DFT results

## Ba₂FeTaO₆ [Fm3̄m], (100) surface plane, half a plane of Ba₂O₂ termination above FeTaO₄
r²SCAN+U results
local magnetic moment of the topmost Fe atoms: 3.81 Bohr magnetons

## EuAuSb [P63/mmc], (10-10) surface, ending in half a plane of Eu over AuSb
r²SCAN+rVV10 results
local magnetic moment of the topmost Eu atoms: 6.89 Bohr magnetons

## CuCrO2 [P63/mmc], (10-10) surface, ending in CuO2 over 2 Cr
r²SCAN+U results
local magnetic moment of the topmost Cr atoms: 2.37 Bohr magnetons

## Mn [P4₁32], (100) surface plane, 2 Mn termination above Mn
r2SCAN results
local magnetic moment of the topmost Mn atoms: 4.00 Bohr magnetons

## MnV₂O₆ [C2/c], (010) surface plane, 2 O termination above MnV₂
r²SCAN+U results
local magnetic moment of the topmost Mn atoms: 4.01 Bohr magnetons

## MnSb₂O₄ [P4₂/mbc], (100) surface plane, SbO₂ termination above Sb
r²SCAN+U results
local magnetic moment of the topmost Mn atoms: 4.08 Bohr magnetons

## WFe4Pt [F-43m], (110) surface, ending in half a plane of Fe over WFe2Pt
r2SCAN results
local magnetic moment of the topmost Fe atoms: 3.09 Bohr magnetons
local magnetic moment of the topmost W atoms: 0.87 Bohr magnetons

## MnRh5Al4 [P4/mmm], (110) surface, ending in MnRh5Al4 over MnRh5Al4
r2SCAN results
local magnetic moment of the topmost Rh atoms: 0.12 Bohr magnetons
local magnetic moment of the topmost Mn atoms: 4.19 Bohr magnetons